Computed values

DFT-PBE run on La2YLuO6 (space group Pm), -3% uniaxial strain along [100] (remark: doubtful) finished: hole effective mass (harmonic mean over directions) = 5.896 mₑ
WC run on rhombohedral ClCu₃S₃Te (space group No. 160), +1% biaxial strain parallel to (0001) (remark: doubtful) finished: hole effective mass (harmonic mean over directions) = 0.830 mₑ
PW91 run on Y3Sc2InN6 (space group P2/m), +0.75% uniaxial strain along [100] finished: hole effective mass (harmonic mean over directions) = 0.479 mₑ
LAK run on monoclinic O₆Pb₂SnZr (space group No. 8), -1.2% biaxial strain parallel to (001) finished: hole effective mass (harmonic mean over directions) = 0.679 mₑ
LAK run on trigonal GaN₈Y₇ (space group No. 156), lattice fixed to that of In₇GaN₈ finished: hole effective mass (harmonic mean over directions) = 2.373 mₑ
r2SCAN+D3(BJ) run on monoclinic AlBGaN₃ (space group No. 8), at a pressure of 4 GPa finished: hole effective mass (harmonic mean over directions) = 0.858 mₑ
DFT-PBEsol run on orthorhombic O₆Si₂Zr (space group No. 21), -1.2% biaxial strain parallel to (001) (remark: doubtful) finished: hole effective mass (harmonic mean over directions) = 1.932 mₑ
DFT-PBEsol run on LaAlO3 (space group Imma), -1% biaxial strain in the (001) plane (remark: doubtful) finished: hole effective mass (harmonic mean over directions) = 1.002 mₑ
DFT-PBEsol run on tetragonal BaGaLiP₂ (space group No. 119), under uniaxial strain of +1% in the [001] direction finished: hole effective mass (harmonic mean over directions) = 0.275 mₑ, E_strained − E_unstrained = 0.504 meV/atom, uniaxial stress σ (positive in tension) = 0.835 GPa
DFT-PBE run on monoclinic Al₅As₆Ga₂InSb₂ (space group No. 6), under uniaxial strain of -1% in the [010] direction finished: hole effective mass (harmonic mean over directions) = 0.285 mₑ
DFT-PBE run on trigonal Mg₈S₇Se (space group No. 156), under uniaxial strain of +0.5% in the [0001] direction finished: hole effective mass (harmonic mean over directions) = 0.677 mₑ
DFT-PBE run on AgBiV4O12 (space group P-1) (remark: doubtful) finished: hole effective mass (harmonic mean over directions) = 5.958 mₑ
DFT-PBE run on hexagonal AlGaIn₂O₆ (space group No. 187) finished: hole effective mass (harmonic mean over directions) = 1.843 mₑ
DFT (LDA) run on triclinic Al₄AsPSb₂ (space group No. 1) finished: hole effective mass (harmonic mean over directions) = 0.208 mₑ
LAK run on Ca2AuN (space group Fm-3m), at 10 GPa finished: hole effective mass (harmonic mean over directions) = 0.268 mₑ
RPBE run on rhombohedral Al₆InSb₇ (space group No. 160) finished: hole effective mass (harmonic mean over directions) = 0.181 mₑ
rev-vdW-DF2 run on orthorhombic ClF₃ (space group No. 36) finished: hole effective mass (harmonic mean over directions) = 3.897 mₑ
DFT (LDA) run on monoclinic CaO₆V₂ (space group No. 12), at a pressure of 3 GPa finished: hole effective mass (harmonic mean over directions) = 1.792 mₑ
DFT-PBEsol run on tetragonal Ba₂O₆SnTi (space group No. 123), -1.5% biaxial strain parallel to (001) (remark: doubtful) finished: hole effective mass (harmonic mean over directions) = 1.276 mₑ
DFT (LDA) run on trigonal Al₃As₂P (space group No. 156) finished: hole effective mass (harmonic mean over directions) = 0.270 mₑ, Hill shear modulus = 43.14 GPa, Young's modulus (Voigt–Reuss–Hill average) = 109.8 GPa, elastic stiffness constant C11 = 146.5 GPa, elastic stiffness constant C12 = 52.03 GPa
LAK run on monoclinic Al₃InN₄ (space group No. 8), under uniaxial strain of -1.5% in the [010] direction (remark: doubtful) finished: hole effective mass (harmonic mean over directions) = 1.105 mₑ
PBE+D3(BJ) run on InAl3As3Sb (space group Ima2), on the lattice of GaAl3As3Sb finished: hole effective mass (harmonic mean over directions) = 0.244 mₑ
DFT (LDA) run on tetragonal O₄SiZr (space group No. 88), lattice fixed to that of ZrGeO₄ (remark: doubtful) finished: hole effective mass (harmonic mean over directions) = 1.545 mₑ
BLYP run on karrooite (MgO₅Ti₂), at a pressure of 5 GPa finished: hole effective mass (harmonic mean over directions) = 1.045 mₑ